{"formula": "AlN", "sg": "P63mc", "case": "periodically ordered alloy containing 1 Zn_Al per 8 Al lattice sites, wurtzite structure, neutral Al7ZnN8 cell of symmetry P3m1", "xc": "r2SCAN", "average lattice parameter a referred to the host unit cell [Å]": 3.114, "average lattice constant ⟨c⟩ in terms of the host cell [Å]": 5.051, "Zn magnetic moment [Bohr magnetons]": 0.10, "volume change per Zn atom relative to the pure host [Å³]": 3.5}